DFT results

Crystal	Theory	Heat of formation [eV per atom]	experiment
rutile (TiO2)	TPSS	-3.0	formation enthalpy -3.26 eV/atom (rutile, 298.15 K)